First-principles data

When substitutional Ni on the Cu site (Ni(Cu)) (site 2 of 2) in Cu2ZnGeTe4 (I-4, No. 82) (1 of 10 replaced) is calculated with r²SCAN, the cell length a is 6.012 Å, the unit-cell parameter c is 11.97 Å, the doped-site bond distance d_avg, averaged over the 4 nearest neighbours is 2.480 Å and the change in average atomic volume is -0.532 %.

We ran r²SCAN on Mo5Ge3 (C2/c, No. 15) and found that its cell length a is 11.03 Å, its unit-cell parameter b is 9.847 Å and its unit-cell parameter c is 4.959 Å.

When substitutional Zn on the Au site (Zn(Au)) (site 6 of 7) in Au13Cu2 (P-1, No. 2) (1 of 26 replaced) is calculated with r²SCAN, the cell length a is 5.022 Å, the unit-cell parameter b is 7.022 Å, the unit-cell parameter c is 7.515 Å, the doped-site bond distance d_avg, averaged over the 12 nearest neighbours is 2.829 Å and the change in average atomic volume is -0.810 %.

When a (10-10)-oriented film of Ca2RhZn3 (~9 Å thick, indexed on the ordered crystal's axes) is calculated with PBEsol, the cell length a is 5.329 Å, the unit-cell parameter b is 8.879 Å, the average nearest-neighbor distance ⟨dNN⟩ is 2.730 Å and the out-of-plane distance between the outermost atoms is 7.865 Å.

We ran PBEsol on substitutional Cl on the S site (Cl(S)) in MoCS (Cmc21, No. 36) (1 of 12 replaced) and found that its cell length a is 3.012 Å, its unit-cell parameter b is 10.11 Å, its unit-cell parameter c is 4.574 Å, its average distance from the dopant atom to the nearest neighboring atom is 2.169 Å and its change in average atomic volume is 0.747 %.

When MnAl3 (P42/mnm) is calculated with r²SCAN, the cell length a is 6.222 Å, the unit-cell parameter c is 6.609 Å, the volumetric mass density is 3.527 g/cm^3, the average nearest-neighbor distance ⟨dNN⟩ is 2.411 Å and the minimum nearest-neighbour distance is 2.405 Å. As measured, MnAl3 (phase not stated) has a density of 3.896 g/cm³ (X-ray).

When KLi6IrO6 (R-3m) is calculated with r²SCAN, the cell length a is 8.151 Å and the unit-cell parameter c is 7.108 Å. In the lab, KLi6IrO6 (R-3m) shows a = 8.196, c = 7.1 Å (stuffed α-Li6UO6 type).

When Ba3PtAs4 (C2/m, No. 12) is calculated with r²SCAN, the cell length a is 7.780 Å, the unit-cell parameter b is 16.20 Å and the unit-cell parameter c is 5.133 Å.

When substitutional Li on the Ag site (Li(Ag)) in La5AgSn2 (I4/mmm, No. 139) (1 of 4 replaced) is calculated with r²SCAN, the cell length a is 7.272 Å, the unit-cell parameter c is 9.304 Å, the doped-site bond distance d_avg, averaged over the 12 nearest neighbours is 3.549 Å and the change in average atomic volume is 0.419 %.

We ran r²SCAN on substitutional Mg on the In site (Mg(In)) in RuIn2 (P4/mmm, No. 123) (1 of 16 replaced) and found that its cell length a is 4.552 Å, its unit-cell parameter c is 3.038 Å, its doped-site bond distance d_avg, averaged over the 10 nearest neighbours is 2.976 Å and its change in average atomic volume is -0.329 %.

When substitutional vanadium on the Hf site (site 4 of 4) in Hf2S3Se (P3m1, No. 156) (1 of 12 replaced) is calculated with r²SCAN+D3(BJ), the cell length a is 3.634 Å, the unit-cell parameter c is 23.82 Å, the doped-site bond distance d_avg, averaged over the 6 nearest neighbours is 2.505 Å and the change in average atomic volume is -1.547 %.

When substitutional Zn on the Pd site (Zn(Pd)) (13-fold site) in Pd3Au2Al (Cmmm, No. 65) (doped with 8.33% zinc) is calculated with r²SCAN, the cell length a is 4.122 Å, the unit-cell parameter b is 12.24 Å, the unit-cell parameter c is 7.389 Å, the doped-site bond distance d_avg, averaged over the 13 nearest neighbours is 2.866 Å and the change in average atomic volume is 0.083 %.

We ran PBEsol on β-tin telluride and found that its cell length a is 6.277 Å, its volumetric mass density is 6.615 g/cm^3, its average nearest-neighbor distance ⟨dNN⟩ is 3.139 Å and its minimum nearest-neighbour distance is 3.139 Å. Experiment gives it a = 6.325 Å (NaCl type) and a density of 6.5 g/cm³.

We ran r²SCAN on substitutional Mn on the Cu site (Mn(Cu)) (site 1 of 4) in Mg3YCu8 (Cm, No. 8) (1 of 24 replaced) and found that its cell length a is 8.653 Å, its unit-cell parameter b is 4.988 Å, its unit-cell parameter c is 8.745 Å, its doped-site bond distance d_avg, averaged over the 6 nearest neighbours is 2.563 Å and its change in average atomic volume is 0.987 %.

We ran r²SCAN on substitutional Cd on the Ga site (Cd(Ga)) in BaGaBO3F2 (P63/m, No. 176) (1 of 6 replaced) and found that its cell length a is 4.922 Å, its unit-cell parameter c is 9.646 Å, its doped-site bond distance d_avg, averaged over the 5 nearest neighbours is 2.157 Å and its change in average atomic volume is 1.897 %.

When substitutional Hf on the Ti site (Hf(Ti)) in MgTiCu4 (F-43m, No. 216) (1 of 4 replaced) is calculated with r²SCAN, the cell length a is 6.900 Å, the doped-site bond distance d_avg, averaged over the 16 nearest neighbours is 2.911 Å and the change in average atomic volume is 1.093 %.